DFT results

crystal & symmetry & case & theory & remark & result \\
\hline
titanium trialuminide & #139 & W_Ti defect, chemical potentials bounded by the elemental phases or spontaneous vacancy formation, competing compounds not considered & PBEsol on r2SCAN geometries & not checked against measurements & heat of solution of bulk tungsten at the Ti-rich limit 0.73 eV; heat of solution of bulk tungsten at the Al-rich limit -0.88 eV \\
polar o-phase (Pca21) HfO₂ (010) film with 6 layers of metal ions and vacuum on both sides & - & polar axis [001], HCl-covered surfaces (2 HCl/26 Å² each) & r2SCAN+rVV10 & not checked against measurements & cation layer 1–2 spacing (surface layer = 1, avg. of both sides) 2.288 Å; cation layer 2–3 spacing (surface layer = 1, avg. of both sides) 2.686 Å; cation layer 3–4 spacing (surface layer = 1, avg. of both sides) 2.320 Å \\
In-Ga-Zn oxide (amorphous, 4:2:3 metal atomic ratio) & - & O atom (bonded to 3 In and 1 Zn; 2.88 Å from the defect) at an O vacancy holding one H (charge +1; as H on metal; the missing O was bonded to 1 In, 1 Ga and 2 Zn; nearest metals Zn at 1.8 Å, Zn at 2.1 Å, In at 2.5 Å, Ga at 2.9 Å and Zn at 3.4 Å) & DFT-r2SCAN & not checked against measurements; a learned potential made the glass; without the cell's charged background, about 0.2 eV higher per unit of positive charge; with the core hole its sign may differ & initial-state oxygen 1s core-electron binding energy minus its mean value in the film without defects -0.07 eV; change in the atom's initial-state O 1s binding energy on introducing the defect -0.08 eV \\
amorphous InGaZnO₄ & - & O atom (bonded to 3 Ga; 2.99 Å from the defect) at an O vacancy holding two H (charge +2; as one H on metal and a hydroxyl; the missing O was bonded to 1 In, 1 Ga and 1 Zn; nearest metals Ga at 1.8 Å, In at 2.4 Å, Zn at 2.5 Å, Zn at 3.0 Å and Ga at 3.6 Å) & DFT-r2SCAN & not checked against measurements; a learned potential made the glass; without the cell's charged background, about 0.2 eV higher per unit of positive charge; with the core hole its sign may differ & initial-state oxygen 1s core-electron binding energy minus its mean value in the film without defects 0.77 eV; change in the atom's initial-state O 1s binding energy on introducing the defect 0.03 eV \\
adsorbate-free β-Ga₂O₃(010) & - & reaction Hf(NMe2)4 → Hf(NMe2)3* + NMe2* (dissociative adsorption), 1.37 nm² simulation cell & rev-vdW-DF2//r2SCAN+rVV10 & not checked against measurements & E_ads of the unreacted molecule (negative = bound) -4.32 eV; reaction energy relative to the separated reactants -5.81 eV; best-site reaction energy, separated reactants to product (best of the sites found) -5.97 eV \\
zinc blende gallium phosphide & #216 & Zn_Ga defect, q = -1, n_def = 1 × 10²⁰ cm⁻³, no scattering by free carriers & PBEsol (partly with r2SCAN force constants) + T-matrix and Boltzmann transport & the same calculation in r2SCAN missed its lab check on dopants that give free carriers; the defect's scattering is probably a little low & κ_lat at 300 K with the defect modeled as a pure force-constant perturbation 83.2 W/(m·K) \\
AlN & P63mc & wurtzite structure, in uniaxial strain normal to (11-20), lateral lattice held & DFT-PBEsol & past the first instability in r2SCAN & σ_true at 24% tensile strain 47.7 GPa; σ_true at 27% tensile strain 48.4 GPa; σ_true at 30% tensile strain 48.3 GPa; σ_true at 33% tensile strain 47.6 GPa; σ_true at 36% tensile strain 46.4 GPa \\
trisilylamine adsorbed on Si(111), with one CH3 on each top Si atom & - & coverage 0.87 per nm², intact & rev-vdW-DF2//r2SCAN+rVV10 & not checked against measurements & adsorption energy, defined as E(adsorbate/surface) − E(surface) − E(free adsorbate) -0.37 eV \\
clean Cu(110) surface after uptake of 11.2 O atoms/nm² & - & removal of one surface atom as CuO(g), in-plane supercell area: 0.72 nm2 & RPBE//r2SCAN+rVV10 & not checked against measurements; a rebuilt layer, which a real surface needn't reach; an upper bound; r2SCAN+rVV10's magnetism here may be an artefact & E_rem, lowest value among the sites found, any ligands sourced from the surface 4.65 eV \\
monoclinic HfO₂(010) slab contacted on both sides by TiN(001) & - & F on O's site (2.1 Å into the monoclinic HfO2(010) from the electrode's outer plane; nearest its centre are F at 0.0 Å, Hf at 2.1 Å and Ti at 2.2 Å) in a stack & PBEsol on r2SCAN geometries & atoms' shifts narrowly missed their lab check; one small model of the interface; the stack has a lower, rebuilt form; includes a wider rearrangement of the stack; atoms move off their sites & Hf 4f ΔBE due to the defect (initial state, single atom, r = 2.1 Å from the defect centre) 0.60 eV; Ti 2p ΔBE due to the defect (initial state, single atom, r = 2.2 Å from the defect centre) -0.08 eV; Hf 4f ΔBE due to the defect (initial state, single atom, r = 2.3 Å from the defect centre) -0.07 eV; O 1s ΔBE due to the defect (initial state, single atom, r = 2.5 Å from the defect centre) -0.12 eV; O 1s ΔBE due to the defect (initial state, single atom, r = 2.6 Å from the defect centre) 1.12 eV; N 1s ΔBE due to the defect (initial state, single atom, r = 2.8 Å from the defect centre) 0.22 eV \\
bare molybdenum(110) & - & bis(acetylacetonato)dioxomolybdenum adsorbed on a full inhibitor layer of butanethiol (bound by BuSH → C4H9S* + ½ H2; 5.9 per nm²), 1.54 nm² periodic slab model & optB88-vdW//r2SCAN+rVV10 & not checked against measurements & molecular E_ads, negative for exothermic adsorption -0.94 eV \\
wurtzite AlN with 4.17% Mg and 4.17% Sn on the cation sublattice & - & cell and ions relaxed to zero stress, single Al₄₄Mg₂Sn₂N₄₈ SQS cell & r2SCAN+rVV10 & - & crystal volume per cation-sublattice site 21.25 Å3; c/a 1.601; average internal structural parameter u 0.3818 \\
*Al(CH₃CH(CH₂)CH₃)3Cl → *Al(CH₃CH(CH₂)CH₃)2Cl + *CH₃CH(CH₂)CH₃ on RhAl(110) (Al/Rh termination) & - & - & optB88-vdW//rev-vdW-DF2 & the same calculation in rev-vdW-DF2 missed its lab check & activation barrier relative to the adsorbed reactant 0.31 eV \\
AlEt3 adsorbed on Ir(111), with a quarter layer of O in fcc hollows (2×2) & - & molecular adsorption, coverage 0.98 nm⁻² & vdW-DF2 & not checked against measurements; counts from the monomer, though the vapour can be largely dimers; at best metastable, as a reacted form is lower in r2SCAN+rVV10 & adsorption energy, defined as E(adsorbate/surface) − E(surface) − E(free adsorbate) -1.52 eV \\
In-Ga-Zn oxide (amorphous, 5:1:3 metal atomic ratio) & - & O atom (bonded to 1 In, 1 Ga and 2 Zn; to 1 Ga and 2 Zn without the defect; 3.39 Å from the defect) at interstitial H (charge -1; as a hydroxyl; nearest metals Zn at 2.5 Å, Zn at 2.6 Å, Zn at 2.6 Å, In at 2.9 Å and In at 2.9 Å) & HSE06 on r2SCAN geometries & such values missed their lab check; a learned potential made the glass; metals trap two of the electrons, and in HSE06 such forms are almost never as stable as charge +1; includes a lasting rearrangement of the glass & oxygen-17 quadrupolar coupling C_Q 2.67 MHz \\
CH₂N bound to the silicon-terminated (101̄1) face of hexagonal-phase MoSi₂ & - & - & rev-vdW-DF2 & this method missed its lab check & formation energy (gas-phase references: CH₄, NH₃, H₂) 0.85 eV \\
gas-phase dissociation TiH(NHMe)3 → Ti(NHMe)3 + H & - & - & B2GP-PLYP-D3(BJ)//ωB97X-D3(BJ) & not checked against measurements & bond strength (BDE, 0 K) 2.81 eV \\
bare Ru(0001) & - & C atom (bonded to 3 H and C; C-C 1.51 Å) of intact adsorbed Si(OEt)4, coverage 0.99 per nm² & PBEsol ΔSCF on r2SCAN+rVV10 geometries & its lab check passed, but had no case like this; a charge-transfer final state, so the main line may lie higher & C 1s core-level binding energy (CLBE, Fermi-level reference, aligned to one measured peak) 286.60 eV \\
the gas-phase reaction AlBr2Cl → AlBr2 + Cl & - & - & r2SCAN+rVV10//PBE0-D3(BJ) & not checked against measurements & enthalpy of reaction at 298 K 467.2 kJ mol⁻¹ \\
SiO₂(0001) (α-quartz, 9.7 geminal silanols/nm²) & - & N atom (in C3H10N, which has no bond to the surface; bonded to 2 H and 2 C; donating 2 H bonds to O) of reacted HNEtMe (turned into C3H10N (with H from the slab, with no bond to the surface)), adsorbed at a surface density of 0.70 × 10¹⁴ per cm² & r2SCAN on r2SCAN+rVV10 geometries & other products may be lower & Bader atomic charge q(N) in the electronic ground state -1.23 e; final-state Bader charge of N, including the core-hole charge -1.22 e; Bader electrons gained by the adsorbate upon core-hole creation (overestimates the charge transfer) 0.14 \\
the reaction Rh(acac)(cod)(g) + 11/2 N2H4(g) → Rh(s) + 11 HCN(g) + 2 CO(g) + 15 H2(g) & - & acac: acetylacetonate, cod: 1,5-cyclooctadiene & ωB97M(2) with measured sublimation enthalpies & the same calculation in ωB97M-V missed its lab check & reaction enthalpy at 298 K 10.84 eV \\
the gas-phase dissociative electron attachment e⁻ + Ti(O)H → TiO + H⁻ & - & - & PBE0-D3(BJ)//ωB97X-D3(BJ) & not checked against measurements & 0 K thermochemical threshold energy 1.80 eV \\
otherwise H-covered GaN(0001) surface at −1.5% biaxial in-plane strain & - & reaction NH2* + H* → NH3(g) (recombinative desorption) at two neighbouring top atoms (Ga-NH2 and Ga-H), θ(H) = 3/4, in-plane cell area 1.02 nm² & RPBE//r2SCAN+rVV10 & not checked against measurements; the surface rearranged as it relaxed & energy change of reaction, final state = separated products 2.11 eV; ΔE(ads. products), pre-desorption reaction energy 0.99 eV; desorption energy of the volatile product 1.11 eV \\
sublimation 1/2 Al2(C9H10NO)2(Me)4(s) → AlC11H16NO(g) (C9H10NO has SMILES [O-]C1CCCc2cccnc21) & - & molecular crystal, space group C2, 1 formula unit per primitive cell, an ordered model of a disordered crystal & r2SCAN+rVV10//rev-vdW-DF2 & the same calculation in rev-vdW-DF2 missed its lab check on differences between like compounds & sublimation energy at 0 K without ZPE 166.5 kJ mol⁻¹; approximate solid-to-gas enthalpy change at 298 K (static energy change − 2RT) 161.5 kJ mol⁻¹ \\